crystal & symmetry & system & functional & remark & result \\
\hline
HgZnSTe & P3m1 & - & DFT-PBEsol & - & lowest zone-centre optic mode frequency (negative when imaginary) 12.25 cm^-1 \\
LiPN2 & I-42d & -1% biaxial strain in the (001) plane & DFT-PBE & without LO-TO splitting & highest Γ-point phonon frequency 1020 cm^-1 \\